{"formula": "interstitial Ga in amorphous W36Si14N50", "case": "optimized from starting points in the largest free-volume pockets, avg. over sites", "xc": "PBEsol on r2SCAN geometries", "remark": "not checked against measurements; a learned potential made the glass; the glass settled further at some sites", "E_sol vs. bulk Ga [eV]": 0.42}
{"formula": "hexagonal tantalum disilicide (TaSi2)", "sg": "#180", "case": "yttrium substitutional on tantalum", "xc": "RPBE on r2SCAN geometries", "remark": "not checked against measurements", "solution energy of Y relative to bulk Y and bulk Ta [eV]": 1.38}
{"formula": "WN", "sg": "Pm-3m", "case": "In on W's site", "xc": "r²SCAN", "remark": "not checked against measurements", "solution energy of In relative to bulk In and bulk W [eV]": 3.83}
{"formula": "hexagonal vanadium aluminum carbide (V2AlC)", "sg": "#194", "case": "rhodium interstitial", "xc": "optB86b-vdW on r2SCAN geometries", "remark": "not checked against measurements", "E_sol(Rh) vs. bulk Rh [eV]": 2.03}
{"formula": "tetragonal molybdenum disilicide (MoSi2)", "sg": "#139", "case": "bismuth substitutional on silicon, element-rich limits at μ_i = μ_i(pure element) or where a vacancy formation energy reaches zero, other compounds neglected", "xc": "r²SCAN", "remark": "not checked against measurements; may not be converged with the cell's size", "defect formation energy of dissolved Bi, Mo-rich chemical potentials, bulk Bi reference [eV]": 3.40, "defect formation energy of dissolved Bi, Si-rich chemical potentials, bulk Bi reference [eV]": 4.10}
{"formula": "RuSi", "sg": "Pm-3m", "case": "V on Si's site", "xc": "optB86b-vdW on r2SCAN geometries", "remark": "not checked against measurements; the lone guest isn't fully relaxed; a moment differs between the k-meshes", "solution energy of V relative to bulk V and bulk Si [eV]": 0.53}
{"formula": "PtAl2", "sg": "Fm-3m", "case": "Re on Pt's site", "xc": "r²SCAN", "remark": "not checked against measurements", "solution energy of Re relative to bulk Re and bulk Pt [eV]": 3.70}
{"formula": "an extra Au atom in amorphous Si2N2O", "case": "charge -1, Fermi level at mid-gap, mean over cells' lowest sites", "xc": "r²SCAN", "remark": "not checked against measurements; a learned potential made the glass", "E_sol vs. bulk Au [eV]": 1.61, "solution energy referenced to the isolated Au atom [eV]": -1.82}
{"formula": "one excess Sc atom in methyl-terminated silicate glass (SiCOH) having 2 methyl groups per 3 Si atoms", "case": "charge state 0, ground-state site in each structural model, averaged over models", "xc": "r²SCAN", "remark": "not checked against measurements; the glass is a bond-switching model", "E_sol vs. bulk Sc [eV]": 1.03, "solution energy referenced to the isolated Sc atom [eV]": -2.98}
{"formula": "TaC", "sg": "Fm-3m", "case": "In on Ta's site, rich limits set by the pure elements or spontaneous vacancies, ignoring other compounds", "xc": "r²SCAN", "remark": "not checked against measurements", "defect formation energy of dissolved In, Ta-rich chemical potentials, bulk In reference [eV]": 4.14, "defect formation energy of dissolved In, C-rich chemical potentials, bulk In reference [eV]": 3.51}
{"formula": "cubic cobalt aluminide (CoAl)", "sg": "#221", "case": "Br bound to the Co vacancy, Br adjacent to 8 Al and 6 Co, including the cost of creating the Co vacancy, relative to gas-phase Br2 and pure cobalt", "xc": "RPBE on rescaled r2SCAN geometries", "remark": "not checked against measurements; run without spin, though r2SCAN would give the crystal moments", "E_sol (no ZPE) [eV]": 5.66, "zero-point-corrected dissolution energy (zero-point term from r²SCAN) [eV]": 5.67}
{"formula": "TaB2", "sg": "P6/mmm", "case": "Ti on Ta's site", "xc": "r²SCAN", "remark": "not checked against measurements; the ideal crystal is unstable in this method", "solution energy of Ti relative to bulk Ti and bulk Ta [eV]": -1.68}